First-principles data

## YC3O6H3 [R3m], neutral H monovacancy, 26-atom cell
r2SCAN+D3(BJ) results
net magnetic moment of the simulation cell (spin only): 1 μB
largest local magnetic moment (spin contribution): 0.235 μB

## CoSc7Br12 [R-3], Hf atom occupying a Sc lattice site (next to 5 Br and 1 Co), 14.3% Hf
vdW-DF2 results
net magnetic moment of the simulation cell (spin only): 1.001 μB
largest local magnetic moment (spin contribution): 0.508 μB

## GaIn5P2As4 [P3m1], neutral In antisite on the P site (next to 4 In), 36-atom cell
MS-PBEl results
remark: doubtful: the moment doesn't fit the electron count, so bands are partly filled on this k-mesh
net magnetic moment of the simulation cell (spin only): 1.547 μB
largest local magnetic moment (spin contribution): 0.216 μB

## Zn2MgO3 [P-3m1], neutral Zn monovacancy, 24-atom cell
LDA results
net magnetic moment of the simulation cell (spin only): 1.961 μB
largest local magnetic moment (spin contribution): 0.176 μB

## AuPS2, neutral S antisite on the P site in a sheet, 32-atom cell
r2SCAN results
net magnetic moment of the simulation cell (spin only): 1 μB
largest local magnetic moment (spin contribution): 0.104 μB

## antiperovskite Sr3SnO [Pm-3m], Se substituting for Sn, 1 in 8
r2SCAN results
net magnetic moment of the simulation cell (spin only): 0.000 μB
largest local magnetic moment (spin contribution): 0.000 μB

## Zn3BeS2Se2 [Cmm2], neutral Zn monovacancy (site 2 of 2), 32-atom cell
LDA results
remark: doubtful: the moment doesn't fit the electron count, so bands are partly filled on this k-mesh
net magnetic moment of the simulation cell (spin only): 0.853 μB
largest local magnetic moment (spin contribution): 0.084 μB

## Co4MnY [F-43m], Re atom occupying a Mn lattice site, 1 in 4
PBEsol results
remark: doubtful
net magnetic moment of the simulation cell (spin only): 33.19 μB

## FeNb4Ta3 [P4/mmm], neutral Ta monovacancy (14-fold site), 32-atom cell
r2SCAN results
remark: doubtful
net magnetic moment of the simulation cell (spin only): 3.524 μB

## AgY3Ca3S8 [R-3m], neutral Y monovacancy, 30-atom cell
MS1 results
net magnetic moment of the simulation cell (spin only): 1 μB
largest local magnetic moment (spin contribution): 0.263 μB

## ZnN6 [C2], Si atom occupying a N lattice site (site 6 of 8), 1 in 48
r2SCAN+D3(BJ)-ATM results
net magnetic moment of the simulation cell (spin only): 1 μB
largest local magnetic moment (spin contribution): 0.260 μB

## ordered In0.5Ga0.5S0.25Se0.75 [Pm], neutral Ga monovacancy (next to 1 Ga, 2 S and 1 Se), 32-atom cell
rVV10 results
remark: doubtful
net magnetic moment of the simulation cell (spin only): 0.161 μB
largest local magnetic moment (spin contribution): 0.027 μB